{"compound": "KCd₂InSe₄", "space_group": "I4̄2m", "system": "+2% biaxial strain in the (001) plane", "method": "MACE-MPA-0 (machine-learned potential)", "remark": "doubtful: it relaxed to a cell whose proportions differ from the given one's by over 8%", "min. optical phonon freq. at Γ (imag. as negative) [cm⁻¹]": 37.73}
{"compound": "CsCl-type MnPd", "system": "+2% biaxial strain in the (110) plane", "method": "r²SCAN", "remark": "not the ground state", "magnetic moment [μ_B/atom]": 2.30}
{"compound": "Heusler FeCo₂Ge", "space_group": "Fm3̄m", "method": "HSE06", "remark": "without LO-TO splitting", "maximum zone-center phonon frequency (no LO-TO splitting) [cm⁻¹]": 253}
{"compound": "RuIrNi₂Al₄", "space_group": "Pmm2", "method": "AM05", "electronic DOS in a window of about ±0.2 eV centered on the Fermi energy [states/eV per atom]": 0.438}
{"compound": "Na₂Li₂CaP₂", "space_group": "R3̄m", "method": "PBEsol", "directional harmonic mean hole mass ⟨1/mh*⟩⁻¹ [m_0]": 0.392, "GH [GPa]": 28.75, "aggregate Young's modulus Y (VRH) [GPa]": 69.01, "C11 [GPa]": 89.68, "C12 [GPa]": 20.06}
{"compound": "Li2BaCaSb2", "space_group": "P-3m1", "method": "MACE-MPA-0 (machine-learned potential)", "heat of formation [eV atom⁻¹]": -0.95}
{"compound": "Ga₄AsPSb₂", "space_group": "I4̄", "system": "+1% uniaxial strain along [100]", "method": "PET-OMAD-S (machine-learned potential)", "min. optical phonon freq. at Γ (imag. as negative) [cm⁻¹]": 66.72}
{"compound": "NbAu₂", "space_group": "Cmcm", "method": "PBEsol", "min. optical phonon freq. at Γ (imag. as negative) [cm⁻¹]": 68.61, "λ": 0.488, "300 K electron mean free path [nm]": 3.847}